DFT results

- Ru in P63/mmc, cleavage through a sheet of Nb on Ru sites in the (0001) plane, 3.95 Nb per nm² or 1 per 4 primitive cells of the plane, neutral cell, cut between atomic planes 2.13 Å apart: PBEsol on rescaled r2SCAN geometries (remark: not checked against measurements) change in rigid work of separation per Nb atom relative to the pure crystal -0.20 eV, σ_max of the rigid traction–separation curve (estimated at the r²SCAN peak position) 40.5 GPa, relative change in maximum cleavage stress with respect to the pristine crystal, estimated at the separation where the r²SCAN traction peaks -3.7 %
- Mo in Im-3m, cleavage through a sheet of Nb on Mo sites in the (100) plane, 2.52 Nb per nm² or 1 per 4 primitive cells of the plane, neutral cell, cut between atomic planes 1.58 Å apart: r2SCAN (remark: not checked against measurements; may be of another magnetic state; r2SCAN probably overstates the clean faces' magnetism) change in rigid work of separation per Nb atom relative to the pure crystal -0.27 eV, critical cleavage stress σ_c for rigid separation 42.2 GPa, relative change in peak traction with respect to the pure crystal -1.6 %